DFT results

Calculations on a Zn atom (bonded to 4 O at 1.93 to 2.06 Å) in amorphous In-Zn oxide (In:Zn = 1:3) (defect-free, quenched sample 5) with LAK on r²SCAN geometries (remark: such values missed their lab check; a learned potential made the glass) yield a nuclear quadrupole coupling constant C_Q of ⁶⁷Zn of 29.8 MHz.

Calculations on CH₃OH* dissociation to CH₂OH* + H* on CH₂CHCH₂/Mo(321) with 2.7 CH₂CHCH₂ species/nm² (cell cross-section 1.11 nm^2) with optB88-vdW//rev-vdW-DF2 (remark: the same calculation in rev-vdW-DF2 missed its lab check on clean surfaces' barriers; the layer rearranges into a higher form than its reference, and a lower one may exist) yield an E_TS − E_IS, with the adsorbed reactant as initial state of 0.84 eV, an E_a of the reverse step, with the products adsorbed apart as the reference of 1.29 eV and a ΔΔE_TS (covered − clean, each vs. gas phase) of 0.37 eV.

Calculations on o-ZrO₂ (Pca2₁, polar) ((011) thin film, 0% biaxial misfit strain, collective polarization reversal with O²⁻ moving across the cation layers, via space group Pbcm) with r²SCAN+rVV10 yield a mean anion displacement relative to the cations of 0.694 angstrom and an effective charge per anion over the polarisation reversal path of -2.02 e.

With PBEsol, we obtain for zirconium carbide (ZrC) (Fm-3m, no. 225) (tensile loading in the [111] direction, uniaxial stress state) a true tensile stress σ at ε = 1% of 3.81 GPa, a true tensile stress σ at ε = 2.5% of 9.52 GPa, a true tensile stress σ at ε = 5% of 18.9 GPa, a true tensile stress σ at ε = 7.5% of 28.0 GPa, a true tensile stress σ at ε = 10% of 36.5 GPa and a true tensile stress σ at ε = 12.5% of 44.3 GPa.

Calculations on Ga_Si–Kᵢ in low quartz (silica) (charge 0, atom: O with 1 Si at 1.59 Å, 1 Ga at 1.85 Å and 1 K at 2.38 Å, 1.8 Å from the defect) with r²SCAN ΔSCF (remark: such values missed their lab check) yield an O 1s core-electron binding energy shift (ΔCEBE) relative to the pristine lattice of -1.29 eV, an O 1s initial-state CLS vs. defect-free bulk of -0.87 eV and a final-state term of the O 1s CLS (referenced to the defect-free bulk) of -0.42 eV.

Calculations on F_O–Sc_Mg in B1 magnesium oxide (charge 0, spin 1, about Cs symmetry, nucleus: O with 5 Mg at 2.05 to 2.11 Å and 1 Sc at 2.26 Å, 2.26 Å from the atom with the most spin) with PBEsol on HSE06 geometries (remark: the ground state is unsure; not a gapped ground state in this method) yield a Fermi contact hyperfine coupling a_iso of ¹⁷O of -11.9 MHz, a ¹⁷O anisotropic HFCC A_aniso (A∥ = A_iso + 2A_aniso) of -0.52 MHz, an oxygen-17 quadrupole coupling constant (QCC) of -0.18 MHz and a net spin within the atom's Voronoi cell of 0.031 electrons.

With ωB97M-V/SMD//B3LYP-D4, we obtain for the aq. reaction producing SiF(CH₃)₂(CH₂Cl) + SiH₃(OH) from Si(CH₃)₂(CH₂Cl)(OSiH₃) + HF (purely implicit solvation in pure water, undissociated molecules at 1 M) (remark: checked against only a few measurements; the continuum hydrates HF too weakly) a ΔG at 25 °C of -31.1 kJ/mol and an electronic energy difference ΔE_el (products minus reactants) of -23.9 kJ/mol.

With RPBE//rev-vdW-DF2, we obtain for dissociation of H from adsorbed BH₂OC(CF₃)(CHC(CF₃)(O)), leaving BHOC(CF₃)(CHC(CF₃)(O))* with H* also adsorbed, at Ir(100) an energy of the activated complex relative to the reactant in the gas phase of 0.48 eV.

Calculations on decomposition of adsorbed RuH₂(PF₃)₄ to adsorbed RuH₂(PF₃)₃ and adsorbed PF₃ on Ru(0001) with 7.5 preadsorbed O atoms per nm² (cell cross-section 1.59 nm^2) with r²SCAN+rVV10//rev-vdW-DF2 (remark: the same calculation in rev-vdW-DF2 missed its lab check on clean surfaces' barriers; an earlier saddle may be higher; further bonds break past the saddle) yield an energy of the activated complex relative to the reactant in the gas phase of -1.53 eV.

With PBE0-D3(BJ) on r²SCAN+rVV10 geometries, we obtain for one NH3 molecule in amorphous TiSi₂O₆ network (min.-energy site, 1 cell, d(center–nearest atom) = 2.26 Å in pristine glass, min. contact d(H···O) = 1.79 Å) (remark: not checked against measurements; a learned potential made the glass; bonds of the glass change) an E_sol (vs. free gas, < 0 if bound) of -1.71 eV.

With DD-PBE0, we obtain for one absorbed water molecule (undissociated or split into a hydroxyl pair) in an amorphous oxide with cation ratio In:Ga:Zn = 1:2:1 (electron chemical potential at the conduction band bottom, against H2O vapour) (remark: a learned potential made the glass; not checked against measurements, and a related check on crystals missed; without dispersion) a site-to-site standard deviation of the formation energy at void-adjacent sites for the dissociated form (two OH), q = 0 of 0.35 eV.

With r²SCAN on r²SCAN+rVV10 geometries, we obtain for a Mo atom (in C6MoO5; bonded to 6 C) of reacted Mo(CO)6 (split into C6MoO5 (on Al) and O (on Al)) on bare Al(111) (coverage 0.91 per nm²) (remark: other products may be lower) a ground-state q_Bader(Mo) of 1.36 e, a Mo Bader charge (core-hole state, incl. hole charge) of 1.06 e and a screening electrons gained by the adsorbate with the core hole (Bader count, which overstates charge transfer) of 0.59.

Calculations on an O atom (neighbours Ga at 1.84 Å (which has 4 O), In at 2.16 Å (4 O), In at 2.19 Å (6 O), In at 2.44 Å (6 O); 2.66 Å from the defect) at an O vacancy (charge +2; the missing O was bonded to 2 In, 1 Ga and 1 Zn; nearest metals Zn at 2.3 Å, Ga at 2.3 Å, In at 2.4 Å, In at 2.4 Å and Zn at 3.7 Å) in melt-quenched amorphous InGaZnO₄ (quench rate 3 K/ps) (spectrum broadened by 1 eV, photon energies calibrated using the experimental ZnO peak) with LAK with a full core hole on r²SCAN geometries (remark: such values missed their lab check; a learned potential made the glass) yield an O K-edge XANES onset energy at σ = 0.25 Mb of 531.99 eV, a center of gravity of the O K-edge absorption from 528 to 548 eV of 538.62 eV, a X-ray absorption peak energy E_p (O K edge, 1st of 3 peaks) of 533.7 eV, a hν at the 2nd of 3 O K-edge absorption maxima of 536.1 eV and an O K-edge absorption peak energy (3rd of 3 peaks) of 543.7 eV.

Calculations on an O atom (bonded to 3 In and 1 Ga; 3.93 Å from the defect) at interstitial H (charge -1; as a hydroxyl; nearest metals Zn at 2.4 Å, Ga at 2.4 Å, Zn at 2.4 Å, Zn at 2.7 Å and Ga at 3.1 Å) in amorphous In-Ga-Zn-O (In:Ga:Zn = 2:1:3) with LAK on r²SCAN geometries (remark: such values missed their lab check; a learned potential made the glass; it may ionize in a larger cell; metals trap two of the electrons, and in HSE06 such forms are almost never as stable as charge +1) yield a ¹⁷O NMR quadrupolar coupling parameter C_Q of -1.86 MHz.

Calculations on La on Hf's site next to a vacancy of O in HfO2 (Pca21) (charge 0, spin 1/2, on the O site with 3 Hf at a mean 2.10 Å, about C1 symmetry, nucleus: O with 4 Hf at 2.09 to 2.32 Å, 2.2 Å from the atom with the most spin) with DD-PBE0 on HSE06 geometries (remark: the electron may be partly the host's own) yield a Fermi contact hyperfine coupling a_iso of ¹⁷O of -18.4 MHz, a ¹⁷O anisotropic HFCC A_aniso (A∥ = A_iso + 2A_aniso) of -5.49 MHz, an oxygen-17 quadrupole coupling constant (QCC) of -0.89 MHz and a net spin within the atom's Voronoi cell of 0.085 electrons.

With r²SCAN+rVV10, we obtain for one triplet O2 molecule in amorphous Y₂O₃ network (lowest-energy interstitial site of one cell, centre 2.05 Å from the nearest pristine host atom, shortest nonbonded contact O···O 2.58 Å, static configuration) (remark: a learned potential made the glass; bonds of the glass change; the search can miss sites where the gas takes an electron or reacts; the gas is partly an ion, which semilocal DFT favours) a highest harmonic frequency of the guest (host atoms fixed) of 1320 1/cm, a 2nd highest harmonic vibrational wavenumber of the guest in the rigid glass of 240 1/cm, a 3rd highest harmonic vibrational wavenumber of the guest in the rigid glass of 190 1/cm, a 4th highest harmonic normal-mode frequency of the gas species with the glass network fixed of 180 1/cm, a 5th highest harmonic normal-mode frequency of the gas species with the glass network fixed of 150 1/cm and a 6th highest harmonic normal-mode frequency of the gas species with the glass network fixed of 120 1/cm.

Calculations on Al(CH₃)₃* decomposition into Al(CH₃)₂* and CH₃* on the Rh(211) surface carrying 1.7 acac groups per nm² (1.78 nm² cell, acac: acetylacetonate) with harmonic transition-state theory on r²SCAN+rVV10//rev-vdW-DF2 (remark: the same calculation in rev-vdW-DF2 missed its lab check on clean surfaces' barriers; an adsorbed state may be short-lived; it may split as it lands; only an estimate, as no saddle converged; the slab's lower magnetic state isn't used; may be too fast, as any rise to the separated fragments isn't counted) yield a log10 k_f(200 °C) in s⁻¹ of 10.2, a log10 k_f(300 °C) in s⁻¹ of 10.7 and a log10 k_f(400 °C) in s⁻¹ of 11.1.

With HSE06 on r²SCAN geometries, we obtain for a Ga atom (bonded to 4 O; 3.56 Å from the defect) at an O vacancy (charge +2; the missing O was bonded to 2 Ga and 1 Zn; nearest metals Ga at 1.6 Å, Ga at 2.4 Å, Zn at 2.8 Å, Ga at 3.4 Å and Ga at 3.6 Å) in a-Ga-Zn-O (cation ratio Ga:Zn = 5:1) (remark: such values missed their lab check; a learned potential made the glass) a NQCC C_Q for Ga-71 of 20.2 MHz.

With HSE06 on r²SCAN geometries, we obtain for an In atom (bonded to 6 O; 3.92 Å from the defect) at interstitial H (charge +1; as a hydroxyl; nearest metals Ga at 2.5 Å, In at 2.6 Å, In at 2.8 Å, In at 2.8 Å and In at 3.1 Å) in amorphous In-Ga-Zn oxide (In:Ga:Zn = 2:3:1) (remark: such values missed their lab check, which had only other elements; a learned potential made the glass; the sign means little, as η is near 1) a ¹¹⁵In quadrupole coupling C_Q (eQV_zz/h) of -78 MHz.

Calculations on the Pt_Al defect in luzonite AlGa₃As₄ (ordered phase of the alloy) with r2SCAN (remark: this charge state isn't settled) yield a platinum Bader net charge at a total defect charge of +1 of -0.32 e, a platinum Bader net charge at a total defect charge of 0 of -0.34 e and a platinum Bader net charge at a total defect charge of -1 of -0.42 e.

Calculations on the reaction N-Zr(NEtMe)3* + NH3 + NH3 → N-Zr(NH2)(NEtMe)2* + HNEtMe + NH3 (co-reactant's ligand exchange; following N-H* + Zr(NEtMe)4 → N-Zr(NEtMe)3* + HNEtMe; the grafted Zr is bonded to one NH and one NH2 of the surface) on β-Si3N4(0001) with 6.0 NH2 and 6.0 NH per nm² (1.50 nm² cell) with r²SCAN+rVV10 yield a H-N distance at the transition state (a bond that the reaction forms, shorter of two) of 1.17 Å, a H-N distance at the transition state (a bond that the reaction forms, longer of two) of 1.42 Å, a TS bond length of the new Zr-N bond of 2.39 angstrom, a transition-state N-H bond length, shorter of the two bonds broken of 1.20 angstrom, a transition-state N-H bond length, longer of the two bonds broken of 1.48 angstrom and a TS bond length of the scissile Zr-N bond of 2.29 angstrom.

Calculations on an O atom (bonded to 3 In; 3.11 Å from the defect) at an O vacancy holding two H (charge +2; as one H on metal and a hydroxyl; the missing O was bonded to 2 In and 1 Ga; nearest metals Ga at 1.9 Å, In at 2.2 Å, In at 2.2 Å, In at 3.4 Å and In at 3.7 Å) in amorphous In-Ga oxide (In:Ga = 2:1) with r2SCAN (remark: not checked against measurements; a learned potential made the glass; without the cell's charged background, about 0.2 eV higher per unit of positive charge; with the core hole its sign may differ) yield a ΔE_B(O 1s, initial state) with respect to the pristine-film O average of -0.19 eV and an initial-state ΔBE(O 1s) vs. the same atom without the defect of 0.21 eV.

Calculations on the gas-phase ligand exchange Cu(P(CH3)3)(acac) + Al(CH3)3 → Cu(P(CH3)3)(CH3) + Al(acac)(CH3)2 (acac: acetylacetonate) with transition-state theory with Eckart tunneling on PW6B95-D3(BJ)//ωB97X-D3(BJ) (remark: not checked against measurements; a far lower saddle may exist; overstated, as the saddle lies below the reactants) yield a log₁₀ of the rate coefficient in cm³ molecule⁻¹ s⁻¹ at 100 °C in the high-pressure limit of -11.4, a log₁₀ of the rate coefficient in cm³ molecule⁻¹ s⁻¹ at 200 °C in the high-pressure limit of -12.5, a log₁₀ of the rate coefficient in cm³ molecule⁻¹ s⁻¹ at 300 °C in the high-pressure limit of -13.2 and a log₁₀ of the rate coefficient in cm³ molecule⁻¹ s⁻¹ at 400 °C in the high-pressure limit of -13.6.

With r2SCAN, we obtain for an O atom (bonded to 1 In and 2 Ga; to 2 In and 2 Ga without the defect; 3.87 Å from the defect) at an O vacancy (charge +2; the missing O was bonded to 2 In and 1 Ga; nearest metals Ga at 2.2 Å, In at 2.3 Å, In at 2.4 Å, Zn at 3.0 Å and In at 3.0 Å) in amorphous In-Ga-Zn-O (In:Ga:Zn = 4:1:1) (remark: not checked against measurements; a learned potential made the glass; includes a lasting rearrangement of the glass; without the cell's charged background, about 0.2 eV higher per unit of positive charge; with the core hole its sign may differ) a ΔE_B(O 1s, initial state) with respect to the pristine-film O average of 0.40 eV and an initial-state ΔBE(O 1s) vs. the same atom without the defect of 0.56 eV.

Calculations on V_Al–Hᵢ in theta-alumina (charge +1, spin 3/2, on the Al site with 4 O at a mean 1.77 Å, about Cs symmetry, nucleus: Al with 6 O at 1.84 to 1.96 Å, part of the defect, 3.49 Å from the atom with the most spin) with r²SCAN on HSE06 geometries yield a ²⁷Al quadrupolar coupling constant of -6.57 MHz and a net spin within the atom's Voronoi cell of -0.017 electrons.

Calculations on the 15 O atoms (those within 4 Å of the defect) at an O vacancy holding one H (charge -1; as H on metal; the missing O was bonded to 2 In and 2 Zn; nearest metals In at 1.7 Å, In at 2.1 Å, Zn at 2.3 Å, Zn at 2.3 Å and In at 3.2 Å) in amorphous In-Ga-Zn oxide (In:Ga:Zn = 4:2:3) with r2SCAN (remark: not checked against measurements; a learned potential made the glass; metals trap two of the electrons, and in HSE06 such forms are almost never as stable as charge +1; without the cell's charged background, about 0.2 eV higher per unit of positive charge) yield an average initial-state O 1s core-level binding energy shift relative to the same atoms in the defect-free structure of -0.13 eV.

With optB88-vdW//rev-vdW-DF2, we obtain for the reaction SiHCl3* → SiCl3* + H* on Si-terminated NiSi2(111) precovered with 15.6 Ni per nm² (1.15 nm² cell) (remark: the same calculation in rev-vdW-DF2 missed its lab check on clean surfaces' barriers; only an estimate, as no saddle converged; a reactant or product has no intact minimum) an E_a of the reverse step, with the products adsorbed apart as the reference of 0.07 eV, an energy of the activated complex relative to the reactant in the gas phase of -1.55 eV and a ΔΔE_TS (covered − clean, each vs. gas phase) of -1.60 eV.

With r2SCAN, we obtain for P on Si's site at the Si core of the Lomer edge dislocation in silicon carbide (SiC) (F-43m, no. 216) (Burgers vector 1/2⟨110⟩, line along ⟨110⟩, glide plane (001), core structure: 5/7 ring, one defect per 12.3 Å of line) (remark: this method missed its lab check in Si; the crystal between the cell's cores is strongly sheared) a dislocation binding energy of the defect with charge +1, positive if attractive of 0.84 eV.

Calculations on ZrF₄(ads) → ZrF₃(ads) + F(ads) on Al-terminated D023-ZrAl₃(110) with RPBE//rev-vdW-DF2 (remark: this method puts whole depositions too far uphill) yield a reaction energy at infinite separation of the adsorbed species of 0.52 eV.

With PBE0-D3(BJ)//ωB97X-D3(BJ), we obtain for the gas-phase dissociative ionization e⁻ + La(NHMe)3 → La(NHMe)2⁺ (rearranged) + NHMe + 2 e⁻ (remark: not checked against measurements) a thermodynamic energy threshold E_thr at 0 K of 8.17 eV.

Calculations on an O atom (neighbours Ga at 1.78 Å (which has 4 O), In at 2.12 Å (6 O), In at 2.22 Å (6 O)) in a-In-Ga-O (cation ratio In:Ga = 1:2) (no defects, quench #8, broadening = 1 eV, energy calibrated to expt. ZnO peak) with r²SCAN with half a core hole (remark: such values missed their lab check; a learned potential made the glass) yield an O K-edge XANES onset energy at σ = 0.25 Mb of 531.35 eV, a center of gravity of the O K-edge absorption from 528 to 548 eV of 538.70 eV, a X-ray absorption peak energy E_p (O K edge, 1st of 3 peaks) of 534.4 eV, a hν at the 2nd of 3 O K-edge absorption maxima of 537.2 eV and an O K-edge absorption peak energy (3rd of 3 peaks) of 540.7 eV.

With harmonic transition-state theory on optB88-vdW//rev-vdW-DF2, we obtain for the dissociation of adsorbed SiF(CH₃)₂ into adsorbed Si(CH₃)₂ and F on Pt(111) (remark: the same calculation in rev-vdW-DF2 missed its lab check on barriers) a log10 k_f(200 °C) in s⁻¹ of -4.0, a log10 k_f(300 °C) in s⁻¹ of -1.1, a log10 k_f(400 °C) in s⁻¹ of 1.0 and a log10(k_rev/s⁻¹) at 300 °C, per site at unit coverages of 11.8.